[RPBE on rescaled rev-vdW-DF2 geometries] surface-bound atomic hydrogen on molybdenum (111), 1.9 H atoms/nm², most stable site (remark: the same calculation in rev-vdW-DF2 missed its lab check on pure metals): adsorption energy (H taken from gaseous ½ H2, negative if exothermic) = -0.48 eV
[rev-vdW-DF2] surface-bound atomic chlorine on tantalum (110), 1.6 Cl atoms/nm², most stable site (remark: this method missed its lab check on pure metals): adsorption energy (Cl taken from gaseous HCl minus ½ H2, negative if exothermic) = -2.52 eV
[rev-vdW-DF2 on r2SCAN+rVV10 geometries] single HF molecule on suspended 1H-MoS2 monolayer with two V_S, upper and lower face, at the nearest possible sites (remark: r2SCAN+rVV10 missed its lab check on the few such cases measured; the molecule can also react with the sheet): adsorption energy (in its physisorption well, negative if bound) = -0.193 eV
[RPBE//r2SCAN+rVV10] clean (110) face of InAs, reaction GaCl(g) → GaCl* (adsorption of a growth species), 1.57 nm² cell (remark: not checked against measurements): adsorption energy (negative if bound) = -0.46 eV
[BEEF-vdW on rescaled rev-vdW-DF2 geometries] atomic B on the Mo/Si-terminated tetragonal MoSi2(110) surface, 1.9 B atoms/nm², most stable site (remark: the same calculation in rev-vdW-DF2 missed its lab check on pure metals): adsorption energy (B taken from gaseous BH3 minus 3/2 H2, negative if exothermic) = -0.21 eV
[HSE06-D3(BJ) on r2SCAN+rVV10 geometries] atomic helium (one atom) on free-standing pristine ML 1H-MoTe2 (remark: r2SCAN+rVV10 missed its lab check on the few such cases measured): adsorption energy (in its physisorption well, negative if bound) = -0.009 eV, energy relative to the free gas (in its well within the opening) = 3.00 eV
[RPBE-D3(0) on r2SCAN+rVV10 geometries] one Ar atom on free-standing monolayer h-BN with a triangular 16-atom hole (ten B and six N) whose 12 rim atoms are replaced by O, the relaxed defect's two sides differ, and one is called the upper (remark: r2SCAN+rVV10 missed its lab check on the few such cases measured): adsorption energy (in its physisorption well on the upper side, negative if bound) = -0.078 eV
[RPBE on rescaled rev-vdW-DF2 geometries] P_ad on TiSi(210) (mixed Si/Ti termination), axes b < c < a, 1.0 P atoms/nm², most stable site (remark: the same calculation in rev-vdW-DF2 missed its lab check on pure metals): adsorption energy (P taken from gaseous PH3 minus 3/2 H2, negative if exothermic) = -0.69 eV
[RPBE on rescaled rev-vdW-DF2 geometries] atomic Cl on the TiN(100) surface, 1.4 Cl atoms/nm², most stable site (remark: the same calculation in rev-vdW-DF2 missed its lab check on pure metals): adsorption energy (Cl taken from gaseous HCl minus ½ H2, negative if exothermic) = -1.26 eV
[RPBE on rescaled rev-vdW-DF2 geometries] surface-bound atomic chlorine on rhodium (110), 1.6 Cl atoms/nm², most stable site (remark: the same calculation in rev-vdW-DF2 missed its lab check on pure metals): adsorption energy (Cl taken from gaseous HCl minus ½ H2, negative if exothermic) = -0.97 eV
[RPBE on rescaled rev-vdW-DF2 geometries] atomic F on the Ni-terminated δ-Ni2Si(100) surface, axes b < a < c, 1.9 F atoms/nm², most stable site (remark: the same calculation in rev-vdW-DF2 missed its lab check on pure metals; the clean slab may be magnetic): adsorption energy (F taken from gaseous HF minus ½ H2, negative if exothermic) = -0.66 eV